Calculated properties

Within r2SCAN+rVV10, a slab model of the tetragonal ZrO$_2$ (101) surface (P42/nmc, free-standing, 6 cation layers) (orientation given for a 3.6 × 3.6 × 5.2 Å bulk cell, uncapped, zinc doping in the second cation plane, 1 Zn in place of Zr with 1 oxygen vacancy per 45 Å² cell) (remark: not checked against measurements) is found to have a solution energy (taking up wurtzite ZnO and giving off monoclinic ZrO2) of 0.680 eV per Zn and a change on doping in the vacuum-level step (face near the dopants minus far face) of -0.86 eV. 1T-ZrS$_2$ monolayer, free-standing, with one top-side S point vacancy and one Cs atom (at its adsorption site for approach from above) was studied in r2SCAN+rVV10 (remark: the spin state depends on the k-mesh), where its Hirshfeld moment of Cs equals 0.01 μB and its net spin moment equals 1 μB. Within binary-encounter-Bethe (BEB) theory on G0W0 levels//ωB97X-D3(BJ), gaseous LaCl2(NEtMe) (name: dichloro(ethylmethylamido)lanthanum) (remark: not checked against measurements) is found to have a total electron-impact ionization cross section at 10 eV of 0.252 Å², a total electron-impact ionization cross section at 12 eV of 1.39 Å², a total electron-impact ionization cross section at 15 eV of 4.67 Å², a total electron-impact ionization cross section at 20 eV of 10.2 Å², a total electron-impact ionization cross section at 30 eV of 17.5 Å² and a total electron-impact ionization cross section at 50 eV of 23.4 Å². O interstitial near the amorphous HfO$_2$/amorphous Al$_2$O$_3$ interface (amorphous Al$_2$O$_3$ side of interface 2, depth 0.3 Å, bound to 2 Al and 1 Hf in the 0 charge state, 2 Al and 1 Hf in the -2 state) was studied in HISS (remark: one site in one model; includes a wider rearrangement of the stack; the defect moves or rebonds away from this site; not converged with the cell's size; the same calculation in HSE06 missed its lab check), where its transition level above valence band of amorphous HfO2 (0/-2) equals 2.46 eV. An O atom (bonded to 2 Ga and 2 Zn; to 2 Ga and 1 Zn without the defect; 1.59 Å from the defect) at an O vacancy (charge +2; the missing O was bonded to 3 Ga; nearest metals Ga at 1.8 Å, Ga at 1.8 Å, Ga at 2.3 Å, Zn at 3.3 Å and Zn at 3.4 Å) in amorphous GaZnO_x (Ga/Zn = 1/1) was studied in HSE06 on r2SCAN geometries (remark: such values missed their lab check; a learned potential made the glass; includes a lasting rearrangement of the glass), where its quadrupole coupling C_Q of ¹⁷O equals -3.26 MHz. Within r2SCAN+rVV10, the band of the bend of CH bonded to two C and Ru (mixed with the bend of CH bonded to two C; the 3rd highest in wavenumber of 6 such; 2 modes per cell) at the reacting site before the step C5H5* + H* → CpH (earlier: CpH dissociates at a bond to H) on bare Ru(0001) (1.0 nm² cell) (remark: such values missed their lab check in r2SCAN+rVV10) is found to have a harmonic wavenumber of the band's lowest mode of 1033 cm-1 and a harmonic wavenumber of the band's highest mode of 1056 cm-1. Within HSE06, O interstitial near the amorphous HfO$_2$/amorphous InGa$_3$Zn$_2$O$_8$ interface (amorphous HfO$_2$ layer, 0.7 Å away from interface 1, bonded to 2 oxygen when the charge is +2, and to 2 hafnium and 2 zinc when it is -2) (remark: one site in one model; includes a wider rearrangement of the stack; not converged with the cell's size; this method missed its lab check) is found to have a transition level above valence band of amorphous InGa3Zn2O8 (+1/0) of 1.31 eV, a transition level below conduction band of amorphous InGa3Zn2O8 (+1/0) of 1.55 eV, a transition level above valence band of amorphous HfO2 (+1/0) of 0.76 eV, a transition level below conduction band of amorphous HfO2 (+1/0) of 4.80 eV, a transition level above valence band of amorphous InGa3Zn2O8 (0/-2) of 1.97 eV and a transition level below conduction band of amorphous InGa3Zn2O8 (0/-2) of 0.89 eV. A silicon–magnesium defect pair (SiAl–MgAl) in α-Al$_2$O$_3$ (charge -1, spin 1/2, about C1 symmetry, nucleus: Mg with 6 O at 1.94 to 2.09 Å, part of the defect, 3.11 Å from the atom with the most spin) was studied in PBEsol on HSE06 geometries (remark: this charge is never the stable one; the isotropic part lacks core polarization), where its isotropic ²⁵Mg hyperfine coupling a equals -0.67 MHz and its axial ²⁵Mg hyperfine coupling b (A∥ = a + 2b) equals -0.08 MHz. Within r2SCAN, RuAl in Pm-3m (in tension along [210], other stresses relaxed) is found to have a transverse strain (perpendicular to the load and to [001], at 15% tensile strain) of -3.1 %. the gas-phase fragmentation [Mn(CF$_3$)(CO)$_5$]⁻ (weakly associated fragments) → [Mn(CF$_3$)(CO)$_4$]⁻ + CO was studied in ωB97M-V//ωB97X-D3(BJ) (remark: not checked against measurements), where its dissociation energy at 0 K equals 0.09 eV. Within RPBE ΔSCF on r2SCAN+rVV10 geometries, a C atom (in C9H15Pt; bonded to 2 H and C, and to Pt of the surface) of the adsorbed product of the step Pt(MeCp)Me3 → C9H15Pt* + H* (Pt(MeCp)Me3 dissociates at a C-H bond of the ring's methyl) on (2×2)-O_fcc/Pt(111) at θ_O = 0.25 (adsorbate coverage of 0.94 per nm²) (remark: its lab check passed, but had no case like this; the program warned about the relaxation's electronic state; the product may have lower forms) is found to have a core-level C 1s binding energy (from the Fermi level, calibrated to one measured line) of 283.62 eV. a single rhodium adatom on rhodium (111) with a quarter-monolayer sulfur coverage was studied in PBEsol (remark: the added element's arrangement is assumed), where its distance to the nearest S atom (at its lowest site) equals 2.35 Å, its height above the clean surface's outermost atom (at its lowest site) equals 0.38 Å, its Bader charge (at its lowest site) equals 0.17 e and its magnitude of its Hirshfeld spin moment (at its lowest site) equals 0.00 μB. perovskite SrTiO$_3$ with 1 Bi and 1 Na both substituting for Sr per 8 formula units (lowest-energy configuration found, zero stress, space group P1, pseudocubic axes with a ≤ b ≤ c) was studied in PBEsol (remark: the same calculation in r2SCAN+rVV10 missed its lab check; functionals give different space groups; the cell is polar, so this may be a frozen ferroelectric's response; omits the quantum motion that keeps real SrTiO3 non-polar), where its soft-mode frequency along a equals 43 cm-1, its soft-mode frequency along b equals 25 cm-1, its soft-mode frequency along c equals 65 cm-1, its soft-mode share of the ionic permittivity along a equals 0.11, its soft-mode share of the ionic permittivity along b equals 0.17 and its soft-mode share of the ionic permittivity along c equals 0.15. the reaction Ni(Me-amd)2* → Ni(CH3NC(CH3)NCH2)(Me-amd)* + H* on Al/Ni-terminated NiAl(110) precovered with 12.2 Al per nm² (1.64 nm² cell, Me-amd: N,N'-dimethylacetamidinate) was studied in harmonic transition-state theory on RPBE//rev-vdW-DF2 (remark: the surface itself rearranges; an adsorbed state may be short-lived; may be too fast, as any rise to the separated fragments isn't counted), where its log10 of the forward rate constant in s⁻¹ (200 °C) equals -3.1, its log10 of the forward rate constant in s⁻¹ (300 °C) equals -0.2 and its log10 of the forward rate constant in s⁻¹ (400 °C) equals 1.9. Within r2SCAN+rVV10, F adsorbed on clean Cu(100), coverage 23.7 nm⁻² (surface unit cell of 1.01 nm²) (remark: a rebuilt layer, which a real surface needn't reach; from a provisional projection) is found to have a mean F-Cu ICOHP (added F bonded to 3 Cu, with at least one of those over 0.6 Å above it) of -1.16 eV and a mean F-Cu bond order ICOBI (added F bonded to 3 Cu, with at least one of those over 0.6 Å above it) of 0.13. the reaction NiCp2* → Ni(Cp)* + (Cp)* on Ni/Si-terminated NiSi(111) precovered with 1.3 (Cp) per nm² (1.54 nm² surface supercell) was studied in RPBE//rev-vdW-DF2 (remark: any barrier to entering the layer is left out; the saddle is mainly another motion than the bond's breaking), where its energy of the transition state relative to the gas-phase reactant equals 0.91 eV. A substitutional rhodium impurity at the tellurium site (RhTe) in α-TeO$_2$ was studied in r2SCAN with HSE06 band edges (remark: less sure for a partly filled d or f shell; the host's gap may be too narrow), where its transition level above valence band (-1/-2) equals 2.52 eV, its transition level below conduction band (-1/-2) equals 1.64 eV, its transition level above valence band (-2/-3) equals 2.87 eV and its transition level below conduction band (-2/-3) equals 1.29 eV. Within r2SCAN, CdTe in F-43m (in uniaxial strain normal to (100), lateral lattice held) (remark: past the first instability in r2SCAN) is found to have a strain energy (at 27% tensile strain) of 327.9 meV/atom, a strain energy (at 30% tensile strain) of 393.4 meV/atom, a strain energy (at 33% tensile strain) of 462.4 meV/atom, a strain energy (at 36% tensile strain) of 534.1 meV/atom, a strain energy (at 39% tensile strain) of 608.2 meV/atom and a strain energy (at 42% tensile strain) of 683.9 meV/atom. Within LAK ΔSCF on r2SCAN geometries, a hydroxyl's O at interstitial H (charge -1; with two electrons trapped on metals) in amorphous multicomponent oxide with In, Ga and Zn cations in a mole ratio of 10:1:1 (remark: a learned potential made the glass; without the cell's charged background, about 0.2 eV higher per unit of positive charge; most sites may ionize in a larger cell; some sites aren't minima in HSE06; most sites include a lasting rearrangement of the glass; most sites are probably less stable than at charge +1) is found to have a core-level O 1s binding-energy shift (relative to its element's mean in the defect-free film, mean over 30 sites) of 1.41 eV, a core-level O 1s binding-energy shift (relative to its element's mean in the defect-free film, lowest of 30 sites) of 0.53 eV, a core-level O 1s binding-energy shift (relative to its element's mean in the defect-free film, highest of 30 sites) of 2.33 eV, a core-level O 1s binding-energy shift (relative to its element's mean in the defect-free film, mean over the 7 sites where it's bonded to 2 In) of 1.14 eV, a core-level O 1s binding-energy shift (relative to its element's mean in the defect-free film, mean over the 3 sites where it's bonded to 2 In and 1 Ga) of 1.09 eV and a core-level O 1s binding-energy shift (relative to its element's mean in the defect-free film, mean over the 8 sites where it's bonded to 2 In and 1 Zn) of 1.49 eV. Within HSE06 ΔSCF on r2SCAN geometries, an In atom (neighbours O at 2.08, 2.10, 2.14, 2.17 and 2.34 Å; nearest metal Ga at 2.98 Å; 2.14 Å from the defect) at an O vacancy (charge +2; the missing O was bonded to 2 In and 1 Ga; nearest metals Ga at 2.0 Å, In at 2.1 Å, In at 2.5 Å, In at 3.0 Å and In at 3.2 Å) in amorphous InGaO_x (In/Ga = 1/2) (remark: not checked against measurements; a learned potential made the glass; without the cell's charged background, about 0.2 eV higher per unit of positive charge) is found to have a core-level In 3d binding-energy shift (relative to its element's mean in the defect-free film) of 0.67 eV. Within B3LYP-D4/C-PCM, the third intermediate in the aqueous cleavage of the Ti-N bond of Ti(NH2)3-NHTi(NH2)3 (a cluster model of a nitrogen-rich nitride of Ti) by H2O2 (keeping its O-O bond) (3 further explicit waters, etchant at 1 mol/L, a path on which the metal first binds the new group; at this point: with the bond whole and a new group other than water on the metal) is found to have a Ti-N distance (bond to the leaving group) of 2.222 Å. Within HSE06, C replacing O, with added H, close to the interface of the a-SiO$_2$/a-InGaZnO$_4$ heterostructure, model no. 2 (distance from interface 1 into the amorphous InGaZnO$_4$: 3.7 Å) (remark: one site in one model) is found to have a net spin moment (charge state +2) of 1 μB and a largest Hirshfeld spin of one atom, on C (charge state +2) of 0.41 μB. A Zn atom (in CH3Zn; bonded to C, and to 3 Co of the surface) of reacted ZnMe2 (split into CH3Zn (on Co) and CH3 (on Co)) on bare Co(0001) slab (adsorbate coverage of 1.19 per nm²) was studied in RPBE ΔSCF on r2SCAN+rVV10 geometries (remark: not checked against measurements; other products may be lower), where its core-level Zn 2p3/2 binding-energy shift (relative to Zn bonded to 2 C in gaseous ZnMe2, after adding the adsorbate-free surface's work function) equals -2.66 eV. Within r2SCAN, the oxygen vacancy with an added fluorine atom near the interface of amorphous Al$_2$O$_3$ deposited on β-Ga$_2$O$_3$($\bar{2}$01) (distance from interface 1 into the amorphous Al$_2$O$_3$: 1.4 Å) (remark: one site in one model; a lower structure may be missing; not checked against measurements) is found to have a binding energy (positive if bound) relative to a free F atom (Fermi level at the VBM of β-Ga2O3) of 4.57 eV and a binding energy (positive if bound) relative to a free F atom (Fermi level at mid-gap of β-Ga2O3) of 6.08 eV.